Simulation summary

We ran DFT-r2SCAN on a neutral Sc vacancy in LuScB2O6 in R-3 (40-atom cell) and found that its mean outward relaxation of the nearest neighbours around the defect is 0.161 angstrom and its maximum host-atom displacement Δr_max is 0.176 angstrom. When a neutral vacant Ag site (site 4 of 5) in Ag-In compound Ag₅In₃ in P3m1 (32-atom cell) is calculated with DFT-r2SCAN, the mean outward relaxation of the nearest neighbours around the defect is -0.047 angstrom and the maximum host-atom displacement Δr_max is 0.175 angstrom. When a neutral Si vacancy (site 2 of 3) in Si3CGe2 in Cm (36-atom cell) is calculated with DFT-r2SCAN, the mean outward relaxation of the nearest neighbours around the defect is -0.135 angstrom and the maximum host-atom displacement Δr_max is 0.363 angstrom. When a neutral Ti vacancy in CrTi2ZrN4 in I4/mmm (32-atom cell) is calculated with DFT-r2SCAN, the mean outward relaxation of the nearest neighbours around the defect is 0.126 angstrom and the maximum host-atom displacement Δr_max is 0.194 angstrom.